First-principles data

[r²SCAN, of the electrons alone, at long wavelengths] Li3Nb3TeO12 [P1, no. 1]: Δn = 0.037, refr. index = 2.198
[r²SCAN, of the electrons alone, at long wavelengths] ordered GaTe0.25Se0.75 [P63mc, no. 186]: Δn = 0.367, refr. index = 2.706
[HSEsol, of the electrons alone, at long wavelengths] LaGaTe2 [P21/m, no. 11]: Δn = 0.352, refr. index = 3.707
[HSE06, on the structure from r²SCAN+U, of the electrons alone, at long wavelengths] Gd2W4O15 [P21/c, no. 14]: Δn = 0.049, refr. index = 1.782